Computed values

Task: estimate the transition-state theory on r2SCAN+rVV10 result for Al/Al(111), single adatom at an A-type step with alternating Al and Ag edge atoms (remark: this method missed its lab check on barriers; the adatom is metastable, as it's lower once it enters or rearranges the surface; the added element's arrangement is assumed).
Answer: rate per path of descending the step by a hop (25 °C) 4.1e+06 s⁻¹, rate per path of descending the step by a hop (100 °C) 5.9e+07 s⁻¹, rate per path of descending the step by a hop (250 °C) 1.2e+09 s⁻¹ and rate per path of descending the step by a hop (400 °C) 6.5e+09 s⁻¹

Task: estimate the transition-state theory on PBEsol result for a single Mg adatom at an A step (with a square microfacet) of Ti(0001) (remark: the same calculation in r2SCAN+rVV10 missed its lab check on barriers).
Answer: rate per path of descending the step by a hop (25 °C) 0.10 s⁻¹, rate per path of descending the step by a hop (100 °C) 53 s⁻¹, rate per path of descending the step by a hop (250 °C) 67000 s⁻¹ and rate per path of descending the step by a hop (400 °C) 3.5e+06 s⁻¹

Q: What does transition-state theory on r2SCAN+rVV10 with PBEsol's prefactor give for a single Ag atom adsorbed at the B step edge (triangular microfacet) of Ru(0001) (remark: this method missed its lab check on barriers; the slab's magnetism may be an artefact)?
A: The rate per path of descending the step by a hop (25 °C) is 330 s⁻¹, the rate per path of descending the step by a hop (100 °C) is 27000 s⁻¹, the rate per path of descending the step by a hop (250 °C) is 4.2e+06 s⁻¹ and the rate per path of descending the step by a hop (400 °C) is 6.9e+07 s⁻¹.

Q: What does transition-state theory on r2SCAN+rVV10 give for a single Zn atom adsorbed at the B step edge (triangular microfacet) of Au(111) (remark: this method missed its lab check on barriers)?
A: The rate per path of descending the step by a hop (25 °C) is 4.9e+09 s⁻¹, the rate per path of descending the step by a hop (100 °C) is 1.7e+10 s⁻¹ and the rate per path of descending the step by a hop (250 °C) is 6.9e+10 s⁻¹.